Computed values

We ran derived from AMSET without the carriers' screening of phonons (r²SCAN's bands fitted to HSE06's, with spin-orbit coupling), and from the phonons' Boltzmann equation (r²SCAN) on AlAs (aluminum arsenide) and found that its n-type zT_max at 600 K with κ_lat extrapolated from 300 K is 0.0352.
We ran derived from AMSET without the carriers' screening of phonons (r²SCAN's bands fitted to HSE06's, with spin-orbit coupling), and from the phonons' Boltzmann equation (r²SCAN) on Na2SO3 (sodium sulphite) [P-3, no. 147] and found that its n-type zT_max at 600 K with κ_lat extrapolated from 300 K is 0.126.
We ran derived from AMSET without the carriers' screening of phonons (r²SCAN's bands fitted to HSE06's, with spin-orbit coupling), and from the phonons' Boltzmann equation (r²SCAN+rVV10) on BeTe [F-43m] and found that its n-type zT_max at 600 K with κ_lat extrapolated from 300 K is 0.0468.
When ZrSnSe4 [P-3m1, no. 164] (temperature: 600, bands: hse06, carriers: electrons, doping: 19) is calculated with derived from AMSET without the carriers' screening of phonons (r²SCAN's bands fitted to HSE06's, with spin-orbit coupling), and from the phonons' Boltzmann equation (r²SCAN+rVV10), the n-type zT_max at 600 K with κ_lat extrapolated from 300 K is 0.218.
We ran derived from AMSET without the carriers' screening of phonons (r²SCAN's bands fitted to HSE06's, with spin-orbit coupling), and from the phonons' Boltzmann equation (r²SCAN+rVV10) on MgCdSn2P4 [I-4] (temperature: 300) and found that its n-type zT_max at 600 K with κ_lat extrapolated from 300 K is 0.070.
When MgZn4S5 [I-4] (temperature: 300) is calculated with derived from AMSET without the carriers' screening of phonons (r²SCAN's bands fitted to HSE06's, with spin-orbit coupling), and from the phonons' Boltzmann equation (r²SCAN+rVV10), the n-type zT_max at 600 K with κ_lat extrapolated from 300 K is 0.0217.
We ran derived from AMSET without the carriers' screening of phonons (r²SCAN's bands fitted to HSE06's, with spin-orbit coupling), and from the phonons' Boltzmann equation (r²SCAN+rVV10) on orthorhombic InS [Pnnm] and found that its n-type zT_max at 600 K with κ_lat extrapolated from 300 K is 0.132.
We ran derived from AMSET without the carriers' screening of phonons (r²SCAN's bands fitted to HSE06's, with spin-orbit coupling), and from the phonons' Boltzmann equation (r²SCAN+rVV10) on MgZn4Se5 [I-4, no. 82] (temperature: 300) and found that its n-type zT_max at 600 K with κ_lat extrapolated from 300 K is 0.0389.
We ran derived from AMSET without the carriers' screening of phonons (r²SCAN's bands fitted to HSE06's, with spin-orbit coupling), and from the phonons' Boltzmann equation (r²SCAN+rVV10) on K2ThS3 [C2/m, no. 12] and found that its n-type zT_max at 600 K with κ_lat extrapolated from 300 K is 0.184.
When As2OS2 [P-1, no. 2] is calculated with derived from AMSET without the carriers' screening of phonons (r²SCAN's bands fitted to HSE06's, with spin-orbit coupling), and from the phonons' Boltzmann equation (r²SCAN+rVV10), the n-type zT_max at 600 K with κ_lat extrapolated from 300 K is 0.282.
When CdAlSbS [R3m, no. 160] is calculated with derived from AMSET without the carriers' screening of phonons (r²SCAN's bands fitted to HSE06's, with spin-orbit coupling), and from the phonons' Boltzmann equation (r²SCAN+rVV10), the n-type zT_max at 600 K with κ_lat extrapolated from 300 K is 0.078.
When arsenopyrite-type FeAsTe is calculated with derived from AMSET without the carriers' screening of phonons (r²SCAN's bands fitted to HSE06's, with spin-orbit coupling), and from the phonons' Boltzmann equation (r²SCAN), the n-type zT_max at 600 K with κ_lat extrapolated from 300 K is 0.453.
When BiPdSbO6 [P312, no. 149] is calculated with derived from AMSET without the carriers' screening of phonons (r²SCAN's bands fitted to HSE06's, with spin-orbit coupling), and from the phonons' Boltzmann equation (r²SCAN), the n-type zT_max at 600 K with κ_lat extrapolated from 300 K is 0.0431.
When Cd2ZnS3 [Imm2] is calculated with derived from AMSET without the carriers' screening of phonons (r²SCAN's bands fitted to HSE06's, with spin-orbit coupling), and from the phonons' Boltzmann equation (r²SCAN+rVV10), the n-type zT_max at 600 K with κ_lat extrapolated from 300 K is 0.053.